{"formula": "the gas-phase dissociative electron attachment e⁻ + Rh(dmae) → Rh + dmae⁻", "case": "dmae: 2-dimethylaminoethoxo", "xc": "r2SCAN-D4//ωB97X-D3(BJ)", "remark": "not checked against measurements; a ground state's spin is unsure; an atom's spin-orbit lowering may be too small", "0 K thermochemical limit for the reaction [eV]": 1.56}
{"formula": "gas-phase dissociative ionization e⁻ + TiCl4(PMe3) → TiCl3(PMe3) + Cl⁺ + 2 e⁻", "xc": "ωB97M-V//ωB97X-D3(BJ)", "remark": "not checked against measurements", "0 K thermochemical limit for the reaction [eV]": 16.00}
{"formula": "gas-phase dissociative electron attachment e⁻ + ZrCl2(OtBu) → ZrCl(OtBu)⁻ + Cl", "xc": "ωB97M-V//ωB97X-D3(BJ)", "remark": "not checked against measurements", "0 K thermochemical limit for the reaction [eV]": 4.29}
{"formula": "formation of the NH2⁺ fragment ion via e⁻ + Al(NH2) → Al + NH2⁺ + 2e⁻ in the gas phase", "xc": "CCSD(T)//ωB97X-D3(BJ)", "remark": "not checked against measurements", "0 K thermochemical limit for the reaction [eV]": 15.49}